{"formula": "Sc3Zn2Ga(110)", "sg": "P4/mmm, tetragonal", "case": "7.0 Å thick layer", "xc": "HSEsol", "remark": "doubtful: it includes the strain energy of another functional's geometry", "E_surf [J/m²]": 1.52}
{"formula": "Sc2Ge(001)", "sg": "P4/nmm, tetragonal", "case": "14.8 Å thick layer", "xc": "PET-MAD-S 1.6 (machine-learned potential)", "E_surf [J/m²]": 1.06}
{"formula": "yttrium selenide fluoride(11-20)", "sg": "P6_3/mmc, hexagonal", "case": "7.9 Å thick layer", "xc": "r²SCAN+SOC", "E_surf [J/m²]": 0.74}
{"formula": "Ta3W2Mo(010)", "sg": "Cmmm, orthorhombic", "case": "6.8 Å thick layer", "xc": "EAM (force field)", "E_surf [J/m²]": 2.14}
{"formula": "TiAl6(100)", "sg": "C2/m, monoclinic", "case": "14.2 Å thick layer", "xc": "HSE06", "remark": "doubtful: it includes the strain energy of another functional's geometry", "E_surf [J/m²]": 0.93}
{"formula": "HfNb2CN2", "sg": "I4mm", "case": "(110) surface, 11.1 Å film", "xc": "PBEsol", "E_surf [J/m²]": 1.59}
{"formula": "AgPSe(100)", "sg": "Pnma, orthorhombic", "case": "12.3 Å thick layer", "xc": "LDA", "remark": "doubtful: it includes the strain energy of another functional's geometry", "E_surf [J/m²]": 0.33}
{"formula": "PuRu2Si2(100)", "sg": "I4/mmm, tetragonal", "case": "4.1 Å thick layer", "xc": "r²SCAN+SOC", "remark": "doubtful: it includes the strain energy of another functional's geometry", "E_surf [J/m²]": 2.15}